First-principles data

With PET-OMat-S (machine-learned potential), we obtain for Sr2CdGeN in P21/m a wavenumber of the lowest-lying optical phonon at the Brillouin zone centre (negative if imaginary) of 34.84 cm⁻¹.